First-principles data

Within optB88-vdW//rev-vdW-DF2, Ru(dmpd)2 adsorbed on Ru(0001) precovered with 7.5 O per nm² (1.59 nm² cell, dmpd: 2,4-dimethylpentadienyl) (remark: the same calculation in rev-vdW-DF2 missed its lab check on clean surfaces) is found to have a ΔE_ads relative to the clean surface (positive = weaker adsorption) of 0.10 eV.

Within RPBE//rev-vdW-DF2, OH on (CH3)3CN-precovered Mo(110) (2.9 (CH3)3CN/nm²) (supercell area of 1.75 nm²) (remark: the same calculation in rev-vdW-DF2 missed its lab check on clean surfaces; the clean surface's cell may differ in width) is found to have a ΔE_ads relative to the clean surface (positive = weaker adsorption) of 0.23 eV.